Simulation summary

A surface Al atom (bonded to 5 O; 1.5 Å below the adsorbate-free surface's top heavy atom) beside reacted BCl3 (split into BCl2 (on Al and O) and Cl (on Al)) on Al₂O₃(0001) (α phase, clean surface) (adsorbed at a surface density of 0.73 × 10¹⁴ per cm²) was studied in PBEsol ΔSCF on r²SCAN+rVV10 geometries (remark: its lab check passed, but had no case like this; its calibration, in a metal, may not carry over; other products may be lower), where its Al 2p3/2 binding energy (referenced to the vacuum level of the adsorbate-free surface, calibrated to one measured line) equals 78.78 eV.
A surface Al atom (bonded to 6 Ni and 2 Al, and to N of the adsorbate; 0.2 Å above the adsorbate-free surface's top heavy atom; one of 2 alike) beside intact adsorbed SiH(NMe2)3 on clean NiAl(110) slab (adsorbed at a surface density of 1.08 × 10¹⁴ per cm²) was studied in r²SCAN ΔSCF on r²SCAN+rVV10 geometries (remark: its lab check passed, but had no case like this; its calibration, in a metal, may not carry over; at best metastable, as a reacted form is lower), where its aluminum 2p3/2 electron binding energy below the Fermi level after calibration against a single experimental peak equals 72.67 eV.